Simulation summary

a Ca$_2$PF(010) slab in Pmmn, #59 (10.6 Å thick) was studied in TPSS, where its ionization energy equals 2.09 eV.